DFT results

Formula & Space group & Functional & Magnetic moment [Bohr magnetons per atom] \\
\hline
MoAs$_{2}$O$_{7}$ & P2$_{1}$/c & DFT-r2SCAN & 0.00 \\
Cr$_{2}$Ta$_{3}$O$_{12}$ & P2/c & DFT-r2SCAN & 0.18 \\
AgZn2AlTe4 & I-42m & DFT-r2SCAN & 0.00 \\
Rb$_{2}$MgCl$_{4}$ & I4/mmm & DFT-r2SCAN & 0.00 \\
KCuZrS$_{3}$ & Cmcm & DFT-r2SCAN & 0.00 \\
Zn2VN3 & Cmc21 & DFT-HSE06 & 0.00 \\
SnGeTe2 & Pm & DFT-r2SCAN & 0.00 \\
Ca$_{4}$AlTi$_{3}$Si$_{4}$O$_{19}$F & P$\bar{1}$ & DFT-r2SCAN & 0.00 \\
Ti$_{6}$ON$_{2}$ & Pnnm & DFT-r2SCAN & 0.00 \\
Pt2CuSn & I4/mmm & DFT (LDA) & 0.00 \\
MgCd$_{3}$S$_{4}$ & P$\bar{4}$3m & HSE06+D3 & 0.00 \\
Gd2Hg & I4/mmm & DFT-r2SCAN & 5.38 \\